Relaxed structures from a DFT study of Ga on As's site near the interface of HfO2 on GaAs(110)

They can include metastable forms and reference structures, such as a clean host or a free molecule. Learned potentials proposed many of the starting structures, and made any amorphous part.

A periodic cell (As95Ga97H8Hf78O156), relaxed in HSE06:
434
Lattice="11.3358 12.0234 0 -11.3358 12.0234 0 -0.0142 0.5917 27.5038" pbc="T T T"
As 7.045 12.14 0.004
Ga -3.125 14.309 0.095
Ga 8.209 14.295 0.109
As -10.085 12.136 0.297
As 1.261 12.13 0.313
As -4.441 16.41 0.269
As 6.901 16.399 0.287
As 1.338 4.043 0.447
Ga -8.494 14.073 0.441
Ga 2.844 14.072 0.44
As 1.337 16.062 0.438
Ga -2.634 10.377 0.491
Ga 8.692 10.38 0.474
Ga -2.821 6.157 0.64
As -3.989 8.314 0.649
Ga -8.675 10.161 0.57
Ga 2.675 10.156 0.581
Ga -2.828 18.191 0.626
As 1.313 8.08 0.733
As 7.336 8.318 0.65
As 1.28 20.113 0.711
Ga 2.647 6.027 0.807
Ga 2.622 18.06 0.8
As -1.516 2.178 2.188
Ga -5.479 12.212 2.201
Ga 5.856 12.208 2.213
As -1.519 14.198 2.19
Ga 0.02 0.227 2.401
As -7.019 10.243 2.366
As 4.322 10.24 2.382
Ga 0.024 12.251 2.41
As -7.03 14.141 2.424
As 4.307 14.139 2.423
Ga -5.667 16.195 2.412
Ga 5.664 16.197 2.419
Ga -0.014 4.081 2.48
As 4.33 6.205 2.52
Ga -5.628 8.239 2.502
Ga 5.711 8.236 2.519
Ga -0.02 16.102 2.462
As 4.322 18.234 2.502
As -1.373 6.133 2.57
As -1.368 10.247 2.564
As -1.377 18.157 2.56
As -1.377 22.271 2.552
Ga -0.074 8.195 2.714
Ga -0.082 20.222 2.706
Ga -2.811 14.175 4.307
Ga 8.527 14.179 4.302
As 1.469 4.147 4.442
Ga -8.461 10.24 4.4
Ga 2.875 10.229 4.411
As -9.899 12.235 4.424
As -4.25 12.19 4.354
As 1.44 12.23 4.435
As 7.09 12.19 4.361
As -4.25 16.165 4.424
As 1.473 16.171 4.415
As 7.083 16.167 4.428
Ga -2.852 6.146 4.513
Ga 2.868 6.174 4.511
As -4.222 8.19 4.495
As 7.114 8.187 4.514
Ga -2.831 10.216 4.517
Ga 8.505 10.213 4.515
Ga -8.407 14.182 4.46
Ga 2.927 14.176 4.455
Ga -2.853 18.168 4.512
Ga 2.865 18.204 4.494
As 1.478 8.198 4.566
As 1.478 20.229 4.555
As -1.396 2.176 6.331
As -1.398 14.196 6.345
As -7.077 10.205 6.426
As 4.261 10.187 6.436
Ga -5.64 12.195 6.381
Ga 5.695 12.174 6.385
Ga 0.042 16.185 6.41
Ga 0.032 0.183 6.458
Ga 0.054 4.162 6.462
As -1.388 6.164 6.471
As 4.28 6.164 6.519
Ga -5.66 8.202 6.472
Ga 0.028 8.175 6.547
Ga 5.682 8.181 6.503
As -1.375 10.186 6.494
Ga 0.029 12.201 6.464
As -7.062 14.186 6.498
As 4.285 14.176 6.487
Ga -5.643 16.18 6.457
Ga 5.692 16.179 6.462
As -1.386 18.189 6.473
As 4.29 18.196 6.494
Ga 0.03 20.202 6.538
As -1.373 22.213 6.491
Ga 8.515 14.173 8.333
Ga -8.495 10.205 8.444
As -4.2 12.17 8.364
As 7.122 12.154 8.376
Ga -2.811 14.197 8.364
As 1.476 16.193 8.4
As 1.43 4.175 8.499
Ga -2.831 6.181 8.451
As -4.237 8.198 8.462
As 1.46 8.156 8.528
As 7.118 8.186 8.495
Ga -2.774 10.174 8.509
Ga 2.842 10.185 8.451
Ga 8.569 10.165 8.51
As -9.913 12.197 8.491
As 1.422 12.185 8.501
Ga -8.485 14.194 8.512
Ga 2.858 14.166 8.488
As -4.241 16.19 8.468
As 7.101 16.182 8.469
Ga -2.81 18.187 8.475
Ga 2.886 18.193 8.516
As 1.467 20.187 8.52
Ga 2.878 6.154 8.552
As -1.347 2.17 10.278
Ga -5.647 12.186 10.335
As -1.341 14.213 10.344
As -1.415 6.16 10.428
Ga -5.693 8.234 10.434
Ga 5.686 12.151 10.36
Ga 0.095 16.198 10.396
Ga 5.663 8.203 10.48
As -1.309 10.139 10.514
As -7.128 10.212 10.461
As 4.212 10.19 10.469
As 4.259 14.147 10.504
As -7.092 14.152 10.525
Ga -5.724 16.188 10.453
Ga 5.638 16.173 10.466
As -1.383 18.169 10.473
As 4.283 18.211 10.548
As -1.295 22.151 10.512
Ga 0.037 4.179 10.57
As 4.256 6.205 10.594
Ga 0.071 8.111 10.553
Ga 0.04 12.195 10.559
Ga 0.093 20.125 10.552
Ga 0.051 24.212 10.555
As 7.296 12.135 12.219
As -4.024 12.158 12.187
Ga 8.498 14.249 12.156
Ga 1.717 4.138 12.34
Ga -2.993 6.2 12.271
Ga -2.827 14.284 12.258
As -4.322 8.227 12.428
As -4.303 16.192 12.443
As 1.574 16.154 12.368
Ga -2.944 18.209 12.371
As 7.049 8.214 12.494
Ga -8.557 10.133 12.504
Ga -2.744 10.096 12.488
Ga 8.612 10.091 12.487
Ga 2.748 10.212 12.481
As 7.057 16.164 12.467
As 1.478 8.128 12.596
As -9.9 12.151 12.633
Ga 2.961 14.113 12.619
As 1.506 20.064 12.598
As 1.381 12.227 12.668
Ga -8.417 14.111 12.679
Ga 3.04 18.104 12.711
Ga 2.951 6.128 12.796
Ga -5.588 12.029 13.94
Ga 5.806 11.994 14.039
As -1.331 2.262 14.103
As -1.297 14.361 14.21
Ga 0.028 16.516 14.172
As -1.869 6.449 14.383
Ga -0.148 8.245 14.414
As -7.134 10.178 14.419
As 4.166 10.205 14.397
As -1.634 18.261 14.409
Ga -0.119 20.222 14.428
Ga -5.621 8.212 14.527
Ga -5.633 16.122 14.531
Ga 5.696 8.267 14.573
Ga -0.218 12.218 14.636
As -6.905 13.985 14.585
As 4.445 13.997 14.602
Ga 5.812 16.074 14.62
Ga -0.106 24.239 14.598
As -1.568 10.203 14.702
As -1.487 22.23 14.664
As 4.399 6.183 14.839
As 4.428 18.124 14.815
Ga -0.619 4.491 14.889
H 8.931 14.173 15.17
O 1.062 5.042 15.263
H -2.349 14.406 15.299
O 1.171 17.116 15.456
O -4.788 11.624 15.607
H -4.656 8.457 15.732
O 6.586 11.513 15.687
H 6.623 8.598 15.806
O -4.288 16.086 15.952
O 7.188 15.93 16.184
O 0.374 7.989 16.308
O 0.398 20.068 16.333
O 0.142 0.8 16.491
O 0.055 12.732 16.533
Hf -6.95 11.93 16.601
Hf 4.252 11.89 16.594
O -1.44 4.151 16.706
Hf -2.982 5.573 16.708
Hf 1.598 6.235 16.708
Hf -2.997 17.556 16.675
Hf 1.542 18.314 16.865
O -2.686 7.822 17.246
O -2.699 20.072 17.201
O -2.276 15.806 17.313
O -4.798 18.307 17.341
Hf -1.096 21.195 17.289
O -4.808 6.222 17.447
Hf -1.124 9.021 17.357
Hf -4.113 11.546 17.407
O 3.155 7.454 17.55
O 2.593 10.72 17.461
O -8.577 10.771 17.466
Hf 7.009 11.078 17.534
O 5.812 12.925 17.548
O -8.219 13.225 17.466
O -5.463 13.17 17.485
O 3.022 13.194 17.478
Hf -0.803 2.432 17.553
O 2.913 4.859 17.571
O 5.108 10.321 17.641
Hf -4.402 14.838 17.627
O 3.231 19.514 17.614
O -2.801 13.292 17.723
Hf -0.965 14.32 17.651
Hf 6.744 14.647 17.75
O 2.85 16.95 17.739
O -5.961 10.484 17.767
O -2.367 10.61 17.839
O 9.021 10.832 17.784
O 5.012 15.724 17.844
O -6.209 15.795 17.838
Hf 4.618 5.913 17.892
O 8.672 13.76 17.923
Hf 4.616 17.946 17.989
O 0.438 5.673 18.122
Hf -10.001 12.224 18.06
Hf 1.248 12.176 18.086
O 0.221 17.618 18.102
O 1.165 2.525 18.207
O 1.041 14.503 18.21
Hf -8.091 15.047 18.381
Hf 3.125 15.046 18.398
Hf 3.549 9.228 18.454
Hf -7.63 9.303 18.459
O -2.619 18.024 18.64
O 0.137 22.499 18.592
O -2.587 5.775 18.687
O 0.011 10.395 18.723
Hf -4.01 19.578 18.755
Hf -3.923 7.479 18.926
O -0.735 20.072 19.049
O -0.417 1.023 19.142
O 5.149 7.645 19.139
O -0.809 7.919 19.105
O -6.071 7.702 19.213
O 7.13 9.479 19.165
O -0.529 12.951 19.152
O -4.071 11.762 19.519
O 7.215 11.892 19.484
Hf 9.278 11.966 19.505
O -0.886 3.57 19.647
Hf -0.743 5.893 19.634
Hf -2.013 11.691 19.611
Hf -0.834 18.09 19.639
O -4.175 15.224 19.654
O 7.081 15.246 19.696
O -0.949 15.466 19.68
O -3.737 9.215 19.834
O 2.139 21.134 19.843
O 2.082 9.045 19.896
O 2.283 3.806 20.044
O -9.362 12.735 19.982
O 1.903 12.728 19.996
O -6.979 14.176 20.046
O 4.304 14.178 20.05
O -6.38 17.236 19.95
O 4.878 17.235 19.982
O 2.213 15.775 20.075
O -7.119 10.344 20.207
O 4.15 10.366 20.18
Hf 0.137 21.312 20.326
Hf 0.746 2.459 20.412
Hf 0.096 9.124 20.417
Hf 0.676 14.452 20.452
Hf 6.194 10.519 20.649
Hf -5.061 10.454 20.661
O -4.106 6.772 20.822
O -4.067 19.092 20.762
Hf -2.581 3.469 20.904
Hf -2.568 15.43 20.916
O -1.353 22.695 20.945
O -2.401 13.278 20.993
O 8.924 13.388 20.982
Hf -5.804 15.498 20.962
Hf 5.477 15.487 21
O 0.653 6.413 21.07
O -1.252 10.589 21.116
O 0.631 18.411 21.064
O -1.935 5.339 21.238
Hf 5.256 6.817 21.164
O -1.998 17.363 21.16
Hf 5.232 18.813 21.247
Hf -7.831 12.641 21.254
Hf 3.441 12.645 21.256
O 3.263 19.103 21.433
O 3.306 7.084 21.451
Hf 2.27 5.192 21.571
O -5.911 12.107 21.615
O 5.386 12.139 21.586
Hf 2.228 17.2 21.571
O -1.299 20.148 21.64
O -1.317 8.057 21.745
Hf 3.091 9.177 21.746
Hf 3.104 21.201 21.718
O 5.277 8.866 21.826
O -6.066 8.813 21.876
O 0.172 1.329 22.063
O 0.91 3.724 22.11
O 0.156 13.317 22.107
O 0.863 15.731 22.133
O -4.139 16.409 22.074
O 7.199 16.367 22.117
O -7.231 16.312 22.239
O 1.105 21.004 22.188
O 1.117 8.926 22.262
O 7.469 10.804 22.282
O 4.071 16.321 22.275
O -3.826 10.832 22.363
Hf -3.189 18.341 22.532
Hf -3.172 6.284 22.598
O -8.285 11.074 22.551
O 3.043 11.076 22.562
O -8.442 13.917 22.594
O 2.871 13.914 22.614
O -5.396 14.359 22.713
O 5.895 14.353 22.731
Hf -2.135 21.656 22.721
O -2.029 3.053 22.844
Hf -2.155 9.59 22.796
O -2.032 15.043 22.845
Hf -1.676 12.94 22.886
Hf 9.687 12.999 22.856
Hf 0.189 19.319 23.035
Hf 0.185 7.254 23.098
O -5.445 18.575 23.109
O -5.483 6.515 23.18
O -3.578 20.336 23.327
O 1.779 5.918 23.393
O -3.614 8.269 23.356
Hf -5.081 12.28 23.405
Hf 6.234 12.294 23.386
O 1.761 17.954 23.382
O -1.362 6.065 23.642
O -1.377 18.135 23.566
Hf 0.973 2.438 23.737
O 10.037 11.197 23.746
O -1.318 11.165 23.825
Hf 0.936 14.454 23.758
Hf -5.563 8.652 23.909
Hf 5.809 8.669 23.861
O -7.831 8.852 23.936
O 3.524 8.858 23.935
O -3.434 13.184 24.045
O 7.901 13.169 23.999
Hf -7.108 15.084 23.957
Hf 4.2 15.078 23.996
Hf -3.749 15.231 23.995
Hf 7.582 15.224 24.001
O -1.094 8.608 24.229
O -1.082 20.671 24.158
O -5.818 10.612 24.296
O 5.528 10.621 24.275
O -3.54 17.378 24.434
O -3.54 5.331 24.484
Hf -7.923 11.387 24.544
O -6.749 12.987 24.473
O 4.585 12.979 24.487
O -0.611 1.486 24.597
Hf 3.409 11.379 24.559
O -0.624 13.486 24.631
O 1.717 12.441 24.677
O -9.62 12.457 24.654
O 2.435 3.24 24.841
O 4.008 5.072 24.764
O 3.989 17.073 24.813
O 0.189 4.248 24.905
O 2.396 15.265 24.857
O 0.157 16.298 24.889
O -5.418 15.589 25.007
O 5.91 15.575 25.018
O 0.887 7.289 25.188
Hf -5.519 17.735 25.164
Hf 5.804 17.717 25.2
O 0.861 19.338 25.151
Hf 2.037 5.268 25.298
Hf -1.55 17.16 25.333
Hf 2.007 17.303 25.29
O 0.946 21.928 25.329
Hf -1.526 5.087 25.387
O 0.959 9.88 25.353
Hf -0.029 11.679 25.417
Hf -0.031 23.723 25.387
O 5.696 7.649 25.512
O -5.675 7.632 25.561
Hf 2.555 8.547 25.675
Hf 2.531 20.583 25.669
O -2.534 3.373 25.777
O -2.539 15.441 25.764
Hf -0.596 8.578 26.123
Hf -0.618 20.626 26.067
O -7.93 10.33 26.302
O 3.424 10.319 26.313
O 3.124 6.781 26.426
O 3.081 18.814 26.417
O -1.612 18.833 26.543
O -1.589 6.777 26.582
O -1.315 10.438 26.621
O -1.34 22.486 26.572
H -7.444 14.641 26.792
H 3.891 14.633 26.784
H -4.895 8.852 26.952
H 6.418 8.851 26.961
As -4.29 12.733 27.501

A periodic cell (As95Ga97H8Hf78O156, charge -1, net moment 1 μB), relaxed in HSE06:
434
Lattice="11.3358 12.0234 0 -11.3358 12.0234 0 -0.0142 0.5917 27.5038" pbc="T T T"
As 7.046 12.131 -0.002
Ga -3.126 14.292 0.104
Ga 8.21 14.288 0.107
As -10.093 12.124 0.304
As 1.25 12.121 0.307
As -4.44 16.392 0.281
As 6.898 16.391 0.285
As 1.325 4.033 0.426
Ga -8.506 14.062 0.433
Ga 2.833 14.063 0.438
As 1.327 16.057 0.436
Ga -2.638 10.367 0.478
Ga 8.691 10.367 0.476
Ga -2.831 6.157 0.631
Ga 2.661 10.145 0.576
Ga -8.679 10.151 0.573
Ga -2.832 18.179 0.631
As 1.291 8.071 0.72
As -3.999 8.311 0.65
As 7.332 8.308 0.654
As 1.286 20.099 0.719
Ga 2.629 6.018 0.797
Ga 2.625 18.048 0.797
As -1.528 2.166 2.19
Ga -5.485 12.202 2.195
Ga 5.846 12.2 2.201
As -1.523 14.191 2.19
Ga 0.012 0.219 2.405
As -7.027 10.237 2.37
As 4.309 10.232 2.377
Ga 0.017 12.242 2.406
As -7.037 14.131 2.413
As 4.299 14.133 2.418
Ga -5.676 16.187 2.412
Ga 5.659 16.19 2.414
Ga -0.028 4.073 2.451
As 4.318 6.197 2.509
Ga -5.636 8.234 2.503
Ga 5.698 8.228 2.512
Ga -0.028 16.099 2.461
As 4.319 18.226 2.501
As -1.385 6.126 2.563
As -1.374 10.238 2.555
As -1.385 18.152 2.564
As -1.384 22.263 2.556
Ga -0.082 8.186 2.707
Ga -0.088 20.216 2.705
As -4.253 12.183 4.344
Ga -2.818 14.171 4.304
Ga 8.513 14.168 4.306
As 1.463 4.138 4.395
Ga -8.47 10.236 4.402
Ga 2.864 10.223 4.408
As -9.911 12.229 4.428
As 1.432 12.226 4.429
As 7.073 12.181 4.352
Ga -8.415 14.171 4.446
Ga 2.918 14.173 4.448
As -4.26 16.161 4.422
As 1.464 16.169 4.408
As 7.076 16.162 4.421
Ga -2.861 6.143 4.512
Ga 2.859 6.167 4.5
As -4.23 8.187 4.495
As 7.099 8.183 4.508
Ga -2.834 10.209 4.51
Ga 8.492 10.208 4.514
Ga -2.865 18.166 4.51
Ga 2.856 18.202 4.488
As 1.471 8.19 4.558
As 1.468 20.226 4.554
As -1.418 2.167 6.338
As -1.405 14.195 6.338
Ga 0.034 4.154 6.391
As -7.086 10.202 6.426
As 4.243 10.185 6.436
Ga -5.642 12.185 6.369
Ga 5.675 12.172 6.372
Ga 0.03 16.187 6.401
Ga 0.015 0.178 6.461
As -1.398 6.16 6.469
As 4.269 6.16 6.512
Ga -5.668 8.199 6.473
Ga 0.026 8.166 6.542
Ga 5.665 8.18 6.494
As -1.375 10.177 6.484
Ga 0.023 12.198 6.459
As -7.063 14.176 6.476
As 4.271 14.177 6.477
Ga -5.654 16.177 6.453
Ga 5.681 16.18 6.452
As -1.399 18.192 6.468
As 4.278 18.197 6.484
Ga 0.016 20.205 6.534
As -1.397 22.209 6.496
As -4.187 12.156 8.341
As 1.428 4.163 8.385
Ga -8.502 10.208 8.448
As 7.095 12.155 8.361
Ga -2.82 14.196 8.355
Ga 8.491 14.172 8.351
As 1.463 16.199 8.385
Ga 2.855 6.147 8.542
Ga -2.832 6.18 8.467
As -4.243 8.196 8.462
As 1.45 8.157 8.531
As 7.081 8.181 8.495
Ga -2.767 10.16 8.501
Ga 2.832 10.188 8.463
Ga 8.536 10.167 8.516
As -9.929 12.197 8.491
As 1.411 12.188 8.496
Ga -8.491 14.184 8.483
Ga 2.847 14.172 8.48
As -4.249 16.192 8.46
As 7.089 16.188 8.451
Ga -2.831 18.195 8.465
Ga 2.871 18.203 8.502
As 1.45 20.197 8.513
As -1.395 2.173 10.312
Ga -5.626 12.161 10.309
As -1.352 14.215 10.33
Ga 0.044 4.142 10.415
As -1.415 6.144 10.445
Ga -5.689 8.23 10.447
Ga 5.679 12.171 10.355
Ga -5.73 16.186 10.447
Ga 0.065 16.214 10.37
Ga 5.61 8.186 10.48
As -1.32 10.131 10.517
As -7.129 10.21 10.463
As 4.196 10.201 10.49
As -7.05 14.124 10.462
As 4.244 14.164 10.491
Ga 5.639 16.185 10.451
As -1.403 18.188 10.454
As 4.27 18.219 10.524
Ga 0.054 20.159 10.533
As -1.331 22.18 10.513
As 4.196 6.166 10.614
Ga 0.063 8.096 10.561
Ga -11.305 12.211 10.558
Ga 0.024 12.189 10.552
As -4.038 12.171 12.187
As 7.295 12.188 12.213
Ga -2.837 14.295 12.243
Ga 1.587 4.083 12.256
Ga 8.533 14.302 12.283
As 1.528 16.189 12.333
Ga -2.952 6.22 12.352
As -4.317 8.232 12.448
As -4.305 16.207 12.434
As 7.041 16.21 12.447
Ga -2.951 18.228 12.362
As 7.031 8.226 12.458
Ga -2.757 10.113 12.498
Ga 8.578 10.118 12.5
Ga -8.591 10.2 12.494
Ga 2.728 10.2 12.515
As 1.465 8.102 12.614
As -9.927 12.231 12.631
Ga 2.906 14.148 12.587
Ga -8.36 14.168 12.57
Ga 2.975 18.16 12.649
As 1.464 20.127 12.566
As 1.363 12.23 12.653
Ga 2.931 6.071 12.891
Ga -5.617 12.08 13.935
Ga 5.682 12.098 13.928
Ga 0.062 4.736 14.046
As -1.254 2.416 14.216
As -1.32 14.379 14.199
Ga -0.005 16.53 14.152
As -1.718 6.327 14.436
Ga -0.17 8.253 14.433
As -7.165 10.234 14.411
As 4.167 10.229 14.422
As -1.656 18.278 14.404
Ga -0.147 20.235 14.412
Ga -5.686 8.245 14.506
Ga 5.715 8.286 14.545
Ga -5.604 16.157 14.544
Ga 5.695 16.187 14.525
Ga -0.218 12.25 14.632
Ga 11.141 12.271 14.582
As -6.933 14.048 14.564
As 4.351 14.083 14.561
As -1.567 10.235 14.698
As -1.518 22.241 14.673
As 4.293 18.207 14.752
As 4.428 6.198 14.873
H -2.369 14.443 15.288
H 9 14.353 15.291
O 1.188 5.237 15.404
O 1.15 17.073 15.447
O -4.822 11.663 15.606
O 6.475 11.701 15.604
H -4.724 8.45 15.722
H 6.68 8.573 15.746
O -4.28 16.143 15.975
O 7.008 16.166 15.968
O 0.393 8.079 16.336
O 0.411 20.055 16.312
O 0.08 0.742 16.505
O 0.084 12.774 16.522
Hf -6.963 11.965 16.604
Hf 4.371 11.963 16.613
Hf -3.019 5.622 16.737
Hf -2.986 17.647 16.739
Hf 1.576 18.296 16.819
Hf 1.542 6.33 16.877
O -2.691 7.931 17.24
O -2.658 19.924 17.214
O -2.306 3.82 17.329
Hf -1.111 9.096 17.345
O -2.243 15.862 17.319
Hf -1.091 21.106 17.323
O -4.809 6.318 17.441
Hf -4.109 11.622 17.396
Hf 7.227 11.62 17.385
O -4.777 18.328 17.443
O -8.601 10.79 17.477
O 2.736 10.79 17.485
O -5.47 13.228 17.469
O 3.082 13.247 17.472
O 5.861 13.233 17.474
O -8.252 13.252 17.461
Hf -0.95 2.342 17.607
O 3.227 7.533 17.637
Hf -0.941 14.368 17.648
Hf -4.411 14.902 17.629
Hf 6.928 14.904 17.629
O 3.243 19.537 17.633
O 2.877 4.957 17.72
O 8.536 13.336 17.704
O -2.802 13.357 17.709
O 2.897 16.961 17.711
O -5.967 10.534 17.776
O 5.368 10.538 17.776
O -2.357 10.689 17.835
O 8.97 10.66 17.813
O -6.248 15.822 17.843
O 5.097 15.824 17.874
O 0.2 5.548 18.045
Hf 4.634 5.971 17.955
Hf -10.034 12.234 18.046
Hf 4.637 17.985 18.017
Hf 1.301 12.225 18.067
O 0.26 17.601 18.067
O 1.077 2.496 18.193
O 1.085 14.508 18.218
Hf -8.133 15.083 18.378
Hf 3.211 15.069 18.392
Hf -7.634 9.329 18.468
Hf 3.706 9.334 18.477
O -2.624 5.973 18.744
O 0.062 10.452 18.688
O -2.6 17.995 18.745
O 0.052 22.482 18.676
Hf -3.918 7.585 18.929
Hf -3.905 19.601 18.921
O -0.517 0.976 19.116
O -0.695 7.962 19.062
O -0.516 12.988 19.143
O -0.692 19.992 19.058
O -6.064 7.769 19.239
O 5.28 7.768 19.215
O -4.08 11.811 19.507
O 7.262 11.802 19.491
Hf -0.8 5.949 19.649
Hf -2.009 11.732 19.609
Hf 9.337 11.73 19.578
Hf -0.778 17.982 19.649
O -0.917 3.498 19.686
O -4.176 15.264 19.664
O 7.152 15.255 19.671
O -0.909 15.511 19.69
O 2.153 9.104 19.87
O -3.666 9.289 19.887
O 7.671 9.282 19.881
O 2.15 21.128 19.863
O 2.246 3.77 20.05
O -9.403 12.73 19.979
O 1.938 12.722 19.994
O -6.998 14.189 20.043
O -6.422 17.265 19.974
O 4.904 17.271 19.997
O 4.339 14.184 20.055
O 2.253 15.796 20.058
O -7.129 10.378 20.215
O 4.209 10.384 20.22
Hf 0.713 2.436 20.423
Hf 0.161 9.184 20.377
Hf 0.723 14.455 20.442
Hf 0.159 21.217 20.371
Hf 6.283 10.496 20.649
Hf -5.06 10.498 20.654
O -4.092 6.835 20.834
O -4.088 18.853 20.821
Hf -2.559 3.409 20.928
Hf -2.556 15.439 20.934
O 0.664 6.386 21.048
O -2.399 13.3 20.987
O 8.942 13.295 20.969
Hf -5.812 15.501 20.962
Hf 5.526 15.495 20.977
O -1.217 10.622 21.091
O 0.67 18.408 21.063
O -1.221 22.653 21.08
O -1.944 5.305 21.235
Hf 5.256 6.816 21.23
Hf -7.847 12.634 21.237
Hf 3.495 12.626 21.248
O -1.934 17.33 21.232
Hf 5.257 18.848 21.255
O 3.287 7.08 21.448
O 3.286 19.106 21.457
Hf 2.267 5.174 21.563
O -5.919 12.121 21.619
O 5.426 12.12 21.618
Hf 2.272 17.197 21.574
O -1.283 8.065 21.685
Hf -8.219 9.18 21.738
Hf 3.12 9.175 21.742
O -1.277 20.092 21.677
O -6.056 8.844 21.887
O 5.282 8.84 21.874
O 0.162 1.3 22.077
O 0.902 3.702 22.115
O 0.162 13.323 22.091
O 0.909 15.724 22.127
O -4.12 16.365 22.117
O 7.213 16.364 22.123
O 1.14 8.927 22.233
O -7.234 16.304 22.246
O 1.137 20.957 22.228
O -3.813 10.861 22.35
O 7.524 10.857 22.346
O 4.104 16.302 22.26
Hf -3.172 6.269 22.586
O -8.284 11.076 22.558
O 3.057 11.071 22.567
O -8.444 13.897 22.594
O 2.894 13.893 22.602
Hf -3.171 18.293 22.578
Hf -2.143 9.59 22.745
O 5.927 14.347 22.721
O -5.408 14.352 22.716
Hf -2.141 21.613 22.736
O -2.024 2.998 22.853
Hf -1.667 12.938 22.877
Hf 9.67 12.932 22.859
O -2.02 15.03 22.862
Hf 0.194 7.256 23.058
Hf 0.196 19.282 23.058
O -5.466 6.52 23.181
O -5.467 18.542 23.165
O -3.597 8.279 23.341
O -3.594 20.3 23.329
O 1.775 5.906 23.38
Hf -5.081 12.283 23.408
Hf 6.258 12.278 23.41
O 1.78 17.933 23.39
O -1.357 6.071 23.624
O -1.356 18.097 23.619
Hf 0.955 2.415 23.736
Hf 0.958 14.437 23.749
O -1.311 11.156 23.803
O -1.309 23.178 23.794
Hf -5.536 8.659 23.915
Hf 5.802 8.653 23.901
O 3.528 8.847 23.948
O -7.812 8.86 23.951
O -3.428 13.173 24.046
O 7.912 13.167 24.041
Hf -7.114 15.067 23.962
Hf 4.223 15.064 23.974
Hf -3.747 15.215 24.006
Hf 7.593 15.21 24.009
O -1.083 8.611 24.183
O -1.087 20.635 24.179
O -5.799 10.613 24.307
O 5.537 10.606 24.302
O -3.53 5.325 24.483
O -6.749 12.98 24.487
O 4.592 12.976 24.494
O -3.532 17.352 24.476
O -0.615 1.452 24.604
Hf -7.92 11.377 24.551
Hf 3.42 11.376 24.558
O -0.614 13.475 24.619
O -9.619 12.433 24.667
O 1.72 12.433 24.673
O 2.421 3.224 24.834
O 4.002 5.047 24.782
O 2.422 15.247 24.845
O 4.004 17.067 24.798
O 0.18 4.237 24.893
O 0.18 16.263 24.899
O -5.421 15.569 25.016
O 5.92 15.566 25.019
O 0.879 7.285 25.166
Hf -5.525 17.713 25.185
Hf 5.813 17.711 25.196
O 0.874 19.312 25.168
Hf 2.027 5.255 25.283
O 0.955 9.874 25.341
Hf 2.027 17.28 25.291
O 0.948 21.9 25.34
Hf -1.524 5.094 25.376
Hf -0.031 11.671 25.402
Hf -1.526 17.121 25.371
Hf -0.035 23.699 25.395
O -5.651 7.627 25.56
O 5.692 7.627 25.551
Hf 2.545 8.54 25.673
Hf 2.538 20.569 25.673
O -2.523 3.379 25.787
O -2.526 15.408 25.785
Hf -0.605 8.574 26.085
Hf -0.612 20.601 26.081
O -7.929 10.32 26.311
O 3.413 10.313 26.315
O 3.107 6.771 26.42
O 3.1 18.8 26.421
O -1.6 6.784 26.569
O -1.327 10.43 26.6
O -1.604 18.809 26.567
O -1.335 22.457 26.596
H -7.457 14.625 26.784
H 3.884 14.629 26.79
H -4.91 8.85 26.956
H 6.418 8.842 26.963
As -4.297 12.723 27.498
